r2SCAN predicts that Sc3Zr2In3 (space group P6_3/mcm) has a volume of 23.8 Å³ per atom.
the Boltzmann equation for a metal (on r2SCAN's electron-phonon coupling, with PBEsol's spin-orbit correction) predicts that ZrSi2-type hafnium digermanide has a mean free path of electrons at 300 K in r2SCAN, with any correction for spin-orbit coupling of 9.3 nm, a phonon-limited resistivity at 300 K in r2SCAN, with any correction for spin-orbit coupling of 29.34 μΩ cm, a resistivity at 300 K of a square wire 8 nm wide in r2SCAN, with any correction for spin-orbit coupling of 42.9 μΩ cm, a Drude lifetime of the electrons at 300 K in r2SCAN, with any correction for spin-orbit coupling of 13.0 fs, a ratio of the highest to the lowest resistivity by direction of 3.10 and a phonon-limited resistivity at 300 K along the best direction of 22.61 μΩ cm.